[r²SCAN] Y2Ni3Ga6 [P-62m]: atomic volume = 17.0 Å3/atom
[r²SCAN] tetragonal Y3Si2 [P4/mbm]: incompressibility = 79 GPa
[r²SCAN] orthorhombic ScMgPt2Ga4 [Amm2] (remark: metallic, and in good metals electrons carry most of the heat): K/G = 2.63, speed of sound (longitudinal) = 4.44 km s⁻¹, shear sound velocity = 2.23 km s⁻¹, vm = 2.50 km s⁻¹, characteristic Debye temperature Θ = 290 K, minimal lattice thermal conductivity (k_min) = 0.75 W/(m K)
[r²SCAN] Sc3PdGe3 [C2/m]: per-atom electron population of the occupied Ge(4p) states = 3.2, barycentre of the filled part of the Ge 4p band referenced to the Fermi energy = -3.09 eV
[r²SCAN] orthorhombic Ti2Cu2Zn [Cmmm]: imaginary part of the interband dielectric function at 3 eV = 12, imaginary part of the interband dielectric function at 5 eV = 10
[r²SCAN] MgZrPtCu [F-43m]: atomic volume = 16.7 Å3/atom
[r²SCAN] rhombohedral NaCa3SbO6 [R-3c]: O-site Vzz = 6.96 ×10²¹ V/m², EFG asymmetry (O) = 0.15, magnitude of the O quadrupole coupling constant = 4.31 MHz, highest zero-field quadrupole resonance frequency of the O nuclei = 1.29 MHz
[r²SCAN+SOC] rhombohedral Fr4CaMg3F12 [R-3m]: spin-splitting energy ΔE (VB) = 0.00 meV, coefficient α of the SOC-induced valence-band spin splitting = 0.00 eV Å, conduction band spin-splitting energy = 0.00 meV, CB spin-splitting coefficient α = 0.00 eV Å
[r²SCAN+U shifted to the HSE06 gap] monoclinic NiZr4(PO4)6 [Pc]: refractive index at 589 nm at 55° to the c axis = 1.69, index of refraction at 20° to the a-axis for a wavelength of 589 nm = 1.70, nb(589 nm) = 1.70
[r²SCAN] Ag5Al3 [Fmm2]: mean Bader basin volume V_Bader of Ag = 19.1 Å^3, mean Bader basin volume V_Bader of Al = 12.3 Å^3
[r²SCAN] tetragonal TaFePt6 [P4/mmm]: volume scaling exponent of the magnetic moment = 0.28, K = 264 GPa
[r²SCAN] Ba4In2N [I41/amd]: per-atom electron population of the occupied N(2p) states = 4.7, barycentre of the filled part of the N 2p band referenced to the Fermi energy = -1.58 eV